DFT results

At the r2SCAN level, AgZn₁₄Ga (space group Amm2, #38) shows a density of states at the Fermi level of 0.21 per eV per atom. At the r2SCAN level, Ti₄NbN₅ (space group C2/m, #12) shows a real part of the dielectric function at 633 nm of -13 and an ε″(633 nm) of 3.5. According to r2SCAN, Rb₂Na₄P₆O₁₈·6H₂O (space group P1̄, #2) has a conduction-band density-of-states effective mass of 0.52 mₑ, an electron effective density of states (Nc) at 300 K of 9.5e+18 cm⁻³, a spacing of the two lowest CBs of 1.82 eV, a hole effective mass mp* of 34 mₑ, a valence-band density-of-states effective mass of 19 mₑ and a NV (300 K) of 2.1e+21 cm⁻³. At the r2SCAN level, Y₆Ag₅Sn (space group Immm, #71) shows a ρλ figure of merit along the worst transport axis of 29.2 ×10⁻¹⁶ Ω m². At the r2SCAN+rVV10 level, CsBCl3 (space group Pnnm) shows a zz component of the Cs electric-field-gradient tensor in its principal axis system of 2.27 ×10²¹ V/m², an EFG asymmetry parameter η at the Cs site of 0.55, a modulus of the cesium nuclear quadrupole coupling e²Qq/h of 0.188 MHz, a Cs NQR frequency ν_NQR (highest line) of 0.039 MHz, a zz component of the B electric-field-gradient tensor in its principal axis system of -2.49 ×10²¹ V/m² and an EFG asymmetry parameter η at the B site of 0.01. According to HSE06, CuCo₃(PO₄)₄ (space group Pm, #6) has a calculated bandgap energy of 1.6 eV. At the r2SCAN level, Ca₂PdSn₂ (space group P4/mbm, #127) shows a bare intraband plasma frequency ħω_p of 2.93 eV, a lowest bare plasma energy over all polarisations of 2.17 eV, a lowest volume plasmon energy Ep of 11.86 eV, a plasmonic quality factor −ε1/ε2 at 633 nm of 0.07, a percentage of solar radiation absorbed by an opaque slab of 48 % and a visible light transmittance of a 10 nm film of 31 %. At the r2SCAN level, NbMoPt₁₄ (space group P4/mmm, #123) shows a spectral reflectance R(λ) at 450 nm of 68 %, a spectral reflectance R(λ) at 550 nm of 70 %, a spectral reflectance R(λ) at 633 nm of 72 % and a spectral reflectance R(λ) at 650 nm of 72 %. According to r2SCAN, Ti₂MnCoRh₂Ga₂ (space group P4̄m2, #115) has a real part of the dielectric function at 633 nm of 13 and an ε″(633 nm) of 20. At the r2SCAN+rVV10 level, La₃InTe₂ (space group Immm, #71) shows an ε2^inter(0.5 eV) of 33, an ε2^inter(0.75 eV) of 28, an ε2^inter(1 eV) of 22, an ε2^inter(1.25 eV) of 16, an ε2^inter(1.5 eV) of 13 and an ε2^inter(2 eV) of 8.6. At the r2SCAN level, Sr₂IrAgAl₄ (space group Amm2, #38) shows an elastic stiffness constant C44 of 22.6 GPa, an elastic stiffness constant C55 of 26.8 GPa and an elastic stiffness constant C66 of 60.0 GPa. According to r2SCAN, Hf₆Co₂N (space group P2₁/c, #14) has a modulus of the nitrogen nuclear quadrupole coupling e²Qq/h of 0.506 MHz and a N NQR frequency ν_NQR (highest line) of 0.446 MHz. According to r2SCAN+rVV10, C12H18Au2CuN6 (space group P21) has a n(Cu 3d) per atom summed over filled states of 9.3, a mean energy of the filled copper 3d states measured from the valence band edge of -2.14 eV, a n(Au 5d) per atom summed over filled states of 9.5, a mean energy of the filled gold 5d states measured from the valence band edge of -2.89 eV, a n(C 2p) per atom summed over filled states of 2.9 and a mean energy of the filled carbon 2p states measured from the valence band edge of -4.58 eV. According to r2SCAN, La₅GeSi₂ (space group I4/mcm, #140) has a ρλ figure of merit along the worst transport axis of 52.7 ×10⁻¹⁶ Ω m² and a current spin polarization of 22 %. According to r2SCAN, Hf₂TiBi₂ (space group Cmc2₁, #36) has a hafnium 5d density of states at the Fermi energy per eV per hafnium atom of 0.69, a titanium 3d density of states at the Fermi energy per eV per titanium atom of 1.18, a bismuth 6s density of states at the Fermi energy per eV per bismuth atom of 0.015 and a bismuth 6p density of states at the Fermi energy per eV per bismuth atom of 0.20. According to r2SCAN, Ca₂Pt₃Zn₄In (space group P4̄m2, #115) has a ΔEf of -0.7 eV atom⁻¹. At the HSE06 level, RbSrGeCl₅ (space group C2/c, #15) shows a calculated bandgap energy of 4.9 eV. According to r2SCAN, SrGa₄O₇ (space group Pmn2₁, #31) has an elastic stiffness constant C11 of 87.7 GPa, an elastic stiffness constant C12 of 23.4 GPa, an elastic stiffness constant C13 of 17.3 GPa, an elastic stiffness constant C22 of 71.4 GPa, an elastic stiffness constant C23 of 13.3 GPa and an elastic stiffness constant C33 of 69.6 GPa. According to r2SCAN, CaAu₄Al (space group Cmcm, #63) has an ε2^inter(3 eV) of 4.6 and an ε2^inter(5 eV) of 4.8. At the r2SCAN+rVV10 level, CsRb₃Cl₄ (space group Pm3̄m, #221) shows a conduction-band density-of-states effective mass of 0.43 mₑ, an electron effective density of states (Nc) at 300 K of 7.1e+18 cm⁻³, a spacing of the two lowest CBs of 0.81 eV, a hole effective mass mp* of 1.8 mₑ, a valence-band density-of-states effective mass of 14 mₑ and a NV (300 K) of 1.3e+21 cm⁻³. At the HSE06 level, YbP2N4 (space group Cc) shows a calculated min. direct gap of 2.96 eV, a calculated E_gap with SO coupling of 2.34 eV and a calculated direct gap Eg,dir with spin-orbit coupling included of 2.35 eV. At the r2SCAN level, V₄Mo₃Mn (space group P4/mmm, #123) shows a largest local spin moment inside an integration sphere of 2.87 Bohr magnetons. At the r2SCAN+rVV10 level, C₁₃H₁₆AgClN₂ (space group P1̄, #2) shows a volume of 10 Å^3/atom. At the r2SCAN level, TiTaN (space group Pnma, #62) shows a titanium 3d density of states at the Fermi energy per eV per titanium atom of 0.40, a tantalum 5d density of states at the Fermi energy per eV per tantalum atom of 0.35 and a nitrogen 2p density of states at the Fermi energy per eV per nitrogen atom of 0.054. At the r2SCAN level, TiNi2ZnAl4 (space group I4/mmm) shows a ratio of absorption cross-section to particle volume for a small sphere suspended in water at wavelengths of 400 to 700 nm of 12 μm²/μm³ and a ratio of absorption cross-section to particle volume for a small sphere suspended in water at wavelengths of 700 to 1350 nm of 5.6 μm²/μm³. At the r2SCAN level, TaFe2Ni (space group P4/mmm) shows a volume of 12 Å^3/atom. At the r2SCAN level, Ba₂Au₃Al₄Sn (space group P4̄m2, #115) shows a barium 5d density of states at the Fermi energy per eV per barium atom of 0.65, a gold 5d density of states at the Fermi energy per eV per gold atom of 0.088, an aluminum 3p density of states at the Fermi energy per eV per aluminum atom of 0.51, a tin 5s density of states at the Fermi energy per eV per tin atom of 0.054 and a tin 5p density of states at the Fermi energy per eV per tin atom of 0.29. At the r2SCAN level, Ti₆NiTe₂ (space group P6̄2m, #189) shows a n(Ti 3d) per atom summed over filled states of 3.1, an occupied Ti 3d band centre relative to EF of -1.57 eV, a n(Ni 3d) per atom summed over filled states of 8.7, an occupied Ni 3d band centre relative to EF of -2.81 eV, a n(Te 5s) per atom summed over filled states of 1.6 and an occupied Te 5s band centre relative to EF of -13.37 eV. According to r2SCAN, RbTl(HF₂)₂ (space group I422, #97) has a n(Rb 4p) per atom summed over filled states of 6.0, a mean energy of the filled rubidium 4p states measured from the valence band edge of -8.27 eV, a n(Tl 6s) per atom summed over filled states of 1.9, a mean energy of the filled thallium 6s states measured from the valence band edge of -2.17 eV, a n(Tl 6p) per atom summed over filled states of 0.4 and a mean energy of the filled thallium 6p states measured from the valence band edge of -3.30 eV. When SiSe2 (phase not stated) is measured, the band gap is 2.4 eV. At the HSE06 level, SiSe2 (space group Cmc21) shows a calculated bandgap energy of 1.8 eV. According to r2SCAN, Li₃MnPdO₆ (space group C2, #5) has a nearest-neighbour bond length d(Mn–O) of 1.88 angstrom, a nearest-neighbour bond length d(Pd–O) of 1.97 angstrom and a nearest-neighbour bond length d(Li–O) of 2.04 angstrom. At the r2SCAN level, VMnPd₂ (space group P4/mmm, #123) shows a fractional change in magnetic moment per fractional change in volume of 0.66 and a bulk modulus −V(∂P/∂V) of 147 GPa.